First-principles data

At the DFT (r2SCAN) level, ScLaSe2S (Pnma, orthorhombic) shows an E_f of -2.27 eV per atom.

According to DFT (r2SCAN), ordered PtGe0.5Si0.5 (Pmc21, orthorhombic) has an average volume per atom of 15.8 Å3/atom.